Simulation summary

r²SCAN+rVV10 gives gallium bismide in Cmcm an absorption cross section per unit volume of a small sphere in water from 400 to 700 nm of 5.6 μm²/μm³ and an absorption cross section per unit volume of a small sphere in water from 700 to 1350 nm of 1.3 μm²/μm³.
r2SCAN predicts that Nb₁₄WIr in Cmmm has an absorption cross section per unit volume of a small sphere in water from 400 to 700 nm of 12 μm²/μm³ and an absorption cross section per unit volume of a small sphere in water from 700 to 1350 nm of 3.7 μm²/μm³.
r²SCAN+rVV10 gives HgGeSb₂ in I4̄2d an absorption cross section per unit volume of a small sphere in water from 400 to 700 nm of 11 μm²/μm³ and an absorption cross section per unit volume of a small sphere in water from 700 to 1350 nm of 4.9 μm²/μm³.
r2SCAN predicts that Ca₇Pd₃ in P6₃mc has an absorption cross section per unit volume of a small sphere in water from 400 to 700 nm of 46 μm²/μm³ and an absorption cross section per unit volume of a small sphere in water from 700 to 1350 nm of 5.5 μm²/μm³.
r2SCAN gives W₂Mo in C2/m an absorption cross section per unit volume of a small sphere in water from 400 to 700 nm of 9.7 μm²/μm³ and an absorption cross section per unit volume of a small sphere in water from 700 to 1350 nm of 5.3 μm²/μm³.
r²SCAN+rVV10 gives CaLa₃Bi₄ in Pm3̄m an absorption cross section per unit volume of a small sphere in water from 400 to 700 nm of 12 μm²/μm³ and an absorption cross section per unit volume of a small sphere in water from 700 to 1350 nm of 9.0 μm²/μm³.
r2SCAN predicts that La₂Sc₄Ge₃O₂ in I4/mmm has an absorption cross section per unit volume of a small sphere in water from 400 to 700 nm of 14 μm²/μm³ and an absorption cross section per unit volume of a small sphere in water from 700 to 1350 nm of 6.2 μm²/μm³.
r2SCAN predicts that Ag₅Zn₂Al in Pbam has an absorption cross section per unit volume of a small sphere in water from 400 to 700 nm of 18 μm²/μm³ and an absorption cross section per unit volume of a small sphere in water from 700 to 1350 nm of 2.3 μm²/μm³.
r2SCAN gives Sc₂TiAl₉ in P4/mmm an absorption cross section per unit volume of a small sphere in water from 400 to 700 nm of 11 μm²/μm³ and an absorption cross section per unit volume of a small sphere in water from 700 to 1350 nm of 6.0 μm²/μm³.
r2SCAN predicts that La₂Ni₃ZnSi₄ in P4̄m2 has an absorption cross section per unit volume of a small sphere in water from 400 to 700 nm of 16 μm²/μm³ and an absorption cross section per unit volume of a small sphere in water from 700 to 1350 nm of 7.8 μm²/μm³.
r2SCAN predicts that TiAu₄ in Immm has an absorption cross section per unit volume of a small sphere in water from 400 to 700 nm of 11 μm²/μm³ and an absorption cross section per unit volume of a small sphere in water from 700 to 1350 nm of 5.2 μm²/μm³.
r2SCAN gives PaPdSi in P3m1 an absorption cross section per unit volume of a small sphere in water from 400 to 700 nm of 14 μm²/μm³ and an absorption cross section per unit volume of a small sphere in water from 700 to 1350 nm of 4.3 μm²/μm³.